Calculated properties

crystal; symmetry; case; theory; remark; surface energy [J/m2]
Zn2IrY8(100) slab; C2/m, monoclinic; 8.4-Å-thick slab; vdW-DF3-opt1; doubtful: it includes the strain energy of another functional's geometry; 1.28